Relaxed structures from a DFT study of 4H-SiC (P63mc) with Ti on 2.78% of the Si sites (1.3×10²¹ cm⁻³); periodic array of neutral dopants, site beside 4 C (quasi-cubic), at the undoped r2SCAN lattice

They can include metastable forms, forms that only their symmetry keeps from distorting, and reference structures, such as a clean host or a free molecule. Many lattices were held, and may come from another functional.

A doped cell (36 C, 35 Si and 1 Ti atoms), relaxed in r2SCAN on the undoped crystal's lattice:
72
Lattice="9.2335 0 0 -4.6167 7.9964 0 0 0 10.0772" pbc="T T T"
Si 3.078 0.002 0
Si -1.539 2.666 0.001
Si 1.54 2.665 0
Si 4.615 2.665 0
Si -3.078 5.331 0.001
Si 0 5.331 0.001
C 0.087 0.05 1.851
C 6.068 0.05 1.851
C -1.539 2.666 1.89
C 1.538 2.666 1.889
C 4.618 2.666 1.889
C 3.078 5.23 1.851
C -3.077 5.331 1.89
C -0.001 5.331 1.89
C -1.539 7.995 1.889
Si 0.008 1.786 2.519
Si 3.078 1.777 2.518
Si 6.147 1.786 2.519
Si -1.539 4.442 2.52
Si 1.535 4.431 2.519
Si 4.621 4.431 2.519
Si -3.066 7.11 2.519
Si -0.012 7.11 2.519
Ti 3.078 7.108 2.525
C 0.001 1.777 4.416
C 3.078 1.777 4.414
C 6.154 1.777 4.416
C -1.539 4.442 4.414
C 1.539 4.441 4.416
C 4.616 4.441 4.416
C -3.077 7.109 4.416
C -0.001 7.109 4.416
C 3.078 7.108 4.522
Si 3.078 0 5.039
Si -1.539 2.666 5.038
Si 1.539 2.665 5.039
Si 4.616 2.665 5.039
Si -3.077 5.331 5.038
Si 0 5.331 5.038
Si 0.01 0.006 5.056
Si 6.146 0.006 5.056
Si 3.078 5.32 5.056
C 0.008 0.005 6.94
C 3.078 -0.001 6.924
C 6.147 0.005 6.94
C -1.539 2.666 6.926
C 1.538 2.666 6.924
C 4.617 2.666 6.924
C -3.077 5.331 6.926
C -0.001 5.331 6.926
C 3.078 5.322 6.94
Si 1.545 0.892 7.558
Si 4.61 0.892 7.558
Si 7.695 0.89 7.559
Si 3.078 3.547 7.558
Si 0 3.554 7.558
Si 6.155 3.554 7.558
Si -1.539 6.22 7.558
Si 1.537 6.219 7.559
Si 4.618 6.219 7.559
C 1.548 0.893 9.442
C 4.608 0.893 9.442
C 3.078 3.544 9.442
C 7.695 0.89 9.452
C 0.001 3.554 9.453
C 6.155 3.554 9.453
C -1.539 6.22 9.453
C 1.538 6.219 9.452
C 4.618 6.219 9.452
Si 0.011 0.006 10.061
Si 6.145 0.006 10.061
Si 3.078 5.318 10.061

A doped cell (36 C, 35 Si and 1 Ti atoms), relaxed in r2SCAN on the undoped crystal's lattice:
72
Lattice="9.2335 0 0 -4.6167 7.9964 0 0 0 10.0772" pbc="T T T"
Si 3.092 -0.001 0.003
Si 6.142 -0.001 0.003
Si -1.546 2.677 0.003
Si 1.547 2.677 0.003
Si 4.617 2.665 0.002
Si -3.071 5.318 0.003
Si 0 5.33 -0.001
Si 3.072 5.318 0.003
C -1.538 2.665 1.893
C 1.539 2.665 1.892
C 4.617 2.665 1.89
C -3.077 5.33 1.893
C 0 5.33 1.888
C 3.078 5.33 1.892
C -1.539 7.995 1.893
C 1.539 7.995 1.893
C -4.616 7.995 1.979
Si 0 1.781 2.535
Si 3.079 1.776 2.522
Si 6.156 1.776 2.522
Si -1.538 4.442 2.521
Si 1.539 4.442 2.521
Si 4.617 4.441 2.522
Si -3.073 7.105 2.535
Si 0.001 7.106 2.521
Si 3.074 7.104 2.535
C 0.001 1.783 4.43
C 3.078 1.776 4.416
C 6.156 1.776 4.417
C -1.537 4.442 4.413
C 1.538 4.442 4.412
C 4.617 4.441 4.417
C -3.072 7.104 4.43
C 0.001 7.105 4.412
C 3.073 7.104 4.43
Si -1.539 2.669 5.039
Si 1.54 2.669 5.039
Si 4.617 2.664 5.042
Si -3.074 5.327 5.039
Si 0 5.33 5.039
Si 3.075 5.327 5.039
Si -4.616 7.995 5.044
Si -1.534 7.994 5.039
Si 1.535 7.994 5.039
C -1.54 2.671 6.922
C 1.541 2.671 6.922
C 4.617 2.665 6.933
C -3.072 5.326 6.922
C 0 5.33 6.927
C 3.073 5.326 6.922
C -1.532 7.993 6.922
C 1.533 7.993 6.922
C -4.616 7.995 6.95
Si 1.559 0.899 7.547
Si 7.675 0.899 7.547
Si 4.617 6.196 7.547
Si 4.617 0.886 7.564
Si 0.001 3.553 7.557
Si 3.077 3.554 7.563
Si 6.157 3.554 7.564
Si -1.538 6.219 7.557
Si 1.539 6.219 7.557
C 1.642 0.947 9.411
C 7.593 0.947 9.411
C 4.617 6.101 9.411
C 4.617 0.885 9.458
C 0.001 3.553 9.453
C 3.076 3.554 9.458
C 6.158 3.554 9.458
C -1.538 6.219 9.453
C 1.539 6.219 9.453
Ti 0 -0.001 10.033
